Simulation summary

We ran transition-state theory on PBE0-D3(BJ) on the gas-phase reaction SiMe3(NC4H8) + HF → SiMe3F + pyrrolidine (NC4H8: pyrrolidino) (remark: not checked against measurements; the barrier from the reactants' complex may be much higher) and found that its log10 k_eff (s⁻¹) per molecule at 100 Pa co-reactant pressure and 200 °C is 1.0, its log10 k_eff (s⁻¹) per molecule at 100 Pa co-reactant pressure and 300 °C is 1.2 and its log10 k_eff (s⁻¹) per molecule at 100 Pa co-reactant pressure and 400 °C is 1.3.
When the gas-phase reaction Ge(Me-amd)2 + H2O → Ge(OH)(Me-amd) + HMe-amd (Me-amd: N,N'-dimethylacetamidinato) is calculated with transition-state theory on r²SCAN-D4//PBE0-D3(BJ) (remark: not checked against measurements; the barrier from the reactants' complex may be much higher), the log10 k_eff (s⁻¹) per molecule at 100 Pa co-reactant pressure and 200 °C is -4.0, the log10 k_eff (s⁻¹) per molecule at 100 Pa co-reactant pressure and 300 °C is -3.0 and the log10 k_eff (s⁻¹) per molecule at 100 Pa co-reactant pressure and 400 °C is -2.2.
When the gas-phase reaction BBr3 + H2S → BBr2(SH) + HBr is calculated with transition-state theory on r²SCAN-D4//PBE0-D3(BJ) (remark: not checked against measurements; the barrier from the reactants' complex may be much higher), the log10 k_eff (s⁻¹) per molecule at 100 Pa co-reactant pressure and 200 °C is -3.0, the log10 k_eff (s⁻¹) per molecule at 100 Pa co-reactant pressure and 300 °C is -1.9 and the log10 k_eff (s⁻¹) per molecule at 100 Pa co-reactant pressure and 400 °C is -1.2.
We ran transition-state theory on r²SCAN-D4//PBE0-D3(BJ) on the gas-phase reaction Ru(EtCp)2 + H2 → Ru(EtCp)H + EtCpH (remark: not checked against measurements; the saddle lies below the separated products; oxidative addition wasn't searched) and found that its log10 k_eff (s⁻¹) per molecule at 100 Pa co-reactant pressure and 200 °C is -26.8, its log10 k_eff (s⁻¹) per molecule at 100 Pa co-reactant pressure and 300 °C is -20.1 and its log10 k_eff (s⁻¹) per molecule at 100 Pa co-reactant pressure and 400 °C is -15.4.
When the gas-phase reaction Ti(OiPr)4 + SiH4 → TiH(OiPr)3 + SiH3(OiPr) is calculated with transition-state theory on ωB97M(2)//PBE0-D3(BJ) (remark: not checked against measurements; the saddle lies below the separated products; a lower saddle may have been missed), the log10 k_eff (s⁻¹) per molecule at 100 Pa co-reactant pressure and 200 °C is -4.3, the log10 k_eff (s⁻¹) per molecule at 100 Pa co-reactant pressure and 300 °C is -3.2 and the log10 k_eff (s⁻¹) per molecule at 100 Pa co-reactant pressure and 400 °C is -2.4.
When the gas-phase reaction WCl5 + SiH4 → WHCl4 + SiH3Cl is calculated with transition-state theory on CCSD(T)//PBE0-D3(BJ) (remark: not checked against measurements; spin-orbit coupling is treated only roughly), the log10 k_eff (s⁻¹) per molecule at 100 Pa co-reactant pressure and 200 °C is -4.2, the log10 k_eff (s⁻¹) per molecule at 100 Pa co-reactant pressure and 300 °C is -3.0 and the log10 k_eff (s⁻¹) per molecule at 100 Pa co-reactant pressure and 400 °C is -2.1.
We ran transition-state theory on ωB97M-V//PBE0-D3(BJ) on the gas-phase reaction SiH2Cl2 + HF → SiHFCl2 + H2 (remark: not checked against measurements; the barrier from the reactants' complex may be much higher) and found that its log10 k_eff (s⁻¹) per molecule at 100 Pa co-reactant pressure and 200 °C is -10.4, its log10 k_eff (s⁻¹) per molecule at 100 Pa co-reactant pressure and 300 °C is -8.0 and its log10 k_eff (s⁻¹) per molecule at 100 Pa co-reactant pressure and 400 °C is -6.3.
We ran transition-state theory on CCSD(T)//PBE0-D3(BJ) on the gas-phase reaction SbMe3 + H2O → SbMe2(OH) + CH4 (remark: not checked against measurements; the barrier from the reactants' complex may be much higher) and found that its log10 k_eff (s⁻¹) per molecule at 100 Pa co-reactant pressure and 200 °C is -18.0, its log10 k_eff (s⁻¹) per molecule at 100 Pa co-reactant pressure and 300 °C is -14.3 and its log10 k_eff (s⁻¹) per molecule at 100 Pa co-reactant pressure and 400 °C is -11.7.